Formula  Space group  Method  Energy of formation [eV per atom]  experimental value
rhombohedral TiSrO3  R-3c  HSE06  -3.3  TiSrO3 (Pm-3m): formation enthalpy -1672.4 kJ/mol (298 K)
orthorhombic Pt3CoFe2  Cmmm  PBEsol  -0.2  -